Computed values

## Ag2ZnTiS4 [I-4]
DFT (PBEsol) results
elastic constant C13: 64.71 GPa
elastic constant C33: 82.90 GPa
elastic constant C44: 15.99 GPa
ν (Hill average): 0.408
v_L (polycrystal): 4.479 km/s
transverse wave speed c_T in a polycrystalline solid: 1.762 km/s

## Cd4ZnS4Se [R3m]
DFT (PBEsol) results
elastic constant C13: 43.50 GPa
elastic constant C33: 102.2 GPa
elastic constant C44: 16.39 GPa
ν (Hill average): 0.360
v_L (polycrystal): 4.203 km/s
transverse wave speed c_T in a polycrystalline solid: 1.967 km/s

## CaZrBi2 [R-3m]
HSE12s results
elastic constant C13: 39.42 GPa
elastic constant C33: 81.13 GPa
elastic constant C44: 41.89 GPa
ν (Hill average): 0.262
v_L (polycrystal): 3.490 km/s
transverse wave speed c_T in a polycrystalline solid: 1.983 km/s

## NaAsSe2 [R3m]
DFT (PBEsol) results
elastic constant C13: 23.78 GPa
elastic constant C33: 76.58 GPa
elastic constant C44: 16.00 GPa
ν (Hill average): 0.281
v_L (polycrystal): 4.038 km/s
transverse wave speed c_T in a polycrystalline solid: 2.228 km/s

## Na2LiRhH6 [P-3m1]
DFT (PBEsol) results
elastic constant C13: -2.47 GPa
elastic constant C33: 66.92 GPa
elastic constant C44: 5.83 GPa
ν (Hill average): 0.218
v_L (polycrystal): 4.063 km/s
transverse wave speed c_T in a polycrystalline solid: 2.440 km/s

## LiK2BiBr6 [R3]
HISS results
elastic constant C13: 9.38 GPa
elastic constant C33: 15.97 GPa
elastic constant C44: 3.92 GPa
ν (Hill average): 0.375
v_L (polycrystal): 2.275 km/s
transverse wave speed c_T in a polycrystalline solid: 1.018 km/s

## CsNa4CuO2Se [P4/mmm]
HSE12 results
elastic constant C13: 13.46 GPa
elastic constant C33: 85.72 GPa
elastic constant C44: 5.98 GPa
ν (Hill average): 0.323

## CaLaTeSe [R3m]
DFT (PBEsol) results
elastic constant C13: 44.24 GPa
elastic constant C33: 79.44 GPa
elastic constant C44: 46.28 GPa
Drude plasma energy ħω_p averaged over directions: 3.523 eV
Drude ħω_p (ab-plane component): 3.686 eV
free-carrier plasma energy in the c direction: 3.171 eV

## Au3Zn [P4/mmm]
DFT (PBEsol) results
elastic constant C13: 155.3 GPa
elastic constant C33: 163.8 GPa
elastic constant C44: 45.56 GPa
Drude plasma energy ħω_p averaged over directions: 8.496 eV
Drude ħω_p (ab-plane component): 8.509 eV
free-carrier plasma energy in the c direction: 8.471 eV

## LaTi2Zn [P4mm]
DFT (PBEsol) results
elastic constant C13: 68.72 GPa
elastic constant C33: 110.8 GPa
elastic constant C44: 46.41 GPa
Drude plasma energy ħω_p averaged over directions: 4.269 eV
Drude ħω_p (ab-plane component): 4.628 eV
free-carrier plasma energy in the c direction: 3.439 eV

## GaAl2P2As [I-4m2]
DFT (PBEsol) results
elastic constant C13: 60.10 GPa
elastic constant C33: 123.5 GPa
elastic constant C44: 57.91 GPa
ν (Hill average): 0.264
empirical-model Hv: 6.878 GPa
v_L (polycrystal): 6.446 km/s

## AuZn2AlTe4 [I-42m]
DFT (PBEsol) results
elastic constant C13: 44.10 GPa
elastic constant C33: 71.58 GPa
elastic constant C44: 30.05 GPa
ν (Hill average): 0.318
v_L (polycrystal): 3.633 km/s
transverse wave speed c_T in a polycrystalline solid: 1.878 km/s

## Zn3CoN [P4/mmm]
DFT (PBEsol) results
elastic constant C13: 100.3 GPa
elastic constant C33: 338.4 GPa
elastic constant C44: 23.91 GPa
maximum spin magnetic moment on a single atom: 0.540 μ_B
ν (Hill average): 0.399
v_L (polycrystal): 4.790 km/s

## SrSn2N2 [R-3m]
rev-vdW-DF2 results
elastic constant C13: 27.37 GPa
elastic constant C33: 28.72 GPa
elastic constant C44: 24.00 GPa
ν (Hill average): 0.237

## KBiF4 [I4_1/amd]
DFT (PBEsol) results
elastic constant C13: 47.32 GPa
elastic constant C33: 120.1 GPa
elastic constant C44: 25.45 GPa
ν (Hill average): 0.326
v_L (polycrystal): 4.188 km/s
transverse wave speed c_T in a polycrystalline solid: 2.131 km/s

## BaPtSeO6 [P312]
DFT (PBEsol) results
elastic constant C13: 59.74 GPa
elastic constant C33: 137.3 GPa
elastic constant C44: 37.24 GPa
ν (Hill average): 0.324
v_L (polycrystal): 5.066 km/s
transverse wave speed c_T in a polycrystalline solid: 2.583 km/s

## WMo3S8 [P-6m2]
GFN1-xTB (tight binding) results
remark: doubtful: it relaxed to a cell whose proportions differ from the given one's by over 8%
elastic constant C13: 12.23 GPa
elastic constant C33: 82.44 GPa
elastic constant C44: 7.84 GPa
ν (Hill average): 0.291

## Cd3Zn2SeTe4 [I-4m2]
DFT-LDA results
elastic constant C13: 50.57 GPa
elastic constant C33: 70.25 GPa
elastic constant C44: 20.95 GPa
ν (Hill average): 0.369
v_L (polycrystal): 3.622 km/s
transverse wave speed c_T in a polycrystalline solid: 1.651 km/s

## Ca2PtSe [R-3m]
DFT (PBEsol) results
elastic constant C13: 43.54 GPa
elastic constant C33: 84.39 GPa
elastic constant C44: 40.37 GPa
ν (Hill average): 0.287
v_L (polycrystal): 3.912 km/s
transverse wave speed c_T in a polycrystalline solid: 2.139 km/s

## InAl3N2P2 [P3m1]
HISS results
elastic constant C13: 73.07 GPa
elastic constant C33: 265.1 GPa
elastic constant C44: 53.48 GPa
ν (Hill average): 0.288
empirical-model Hv: 9.321 GPa
v_L (polycrystal): 7.536 km/s

## NbNi2Al [P4/mmm]
DFT (PBEsol) results
elastic constant C13: 160.2 GPa
elastic constant C33: 267.1 GPa
elastic constant C44: 133.3 GPa
Drude plasma energy ħω_p averaged over directions: 6.140 eV
Drude ħω_p (ab-plane component): 6.667 eV
mean ρ_0 × λ over crystal directions: 7.361 10⁻¹⁶ Ω m²

## LiGaS2 [I-42d]
DFT (PBEsol) results
elastic constant C13: 41.50 GPa
elastic constant C33: 64.44 GPa
elastic constant C44: 33.82 GPa
ν (Hill average): 0.301
v_L (polycrystal): 5.054 km/s
transverse wave speed c_T in a polycrystalline solid: 2.699 km/s

## Pt2CuZn [P4/mmm]
HISS results
elastic constant C13: 172.8 GPa
elastic constant C33: 214.0 GPa
elastic constant C44: 95.35 GPa
ν (Hill average): 0.342
v_L (polycrystal): 4.304 km/s
transverse wave speed c_T in a polycrystalline solid: 2.108 km/s

## BaSrSeTe [R3m]
WC results
elastic constant C13: 29.17 GPa
elastic constant C33: 59.56 GPa
elastic constant C44: 32.36 GPa
ν (Hill average): 0.257
v_L (polycrystal): 3.721 km/s
transverse wave speed c_T in a polycrystalline solid: 2.127 km/s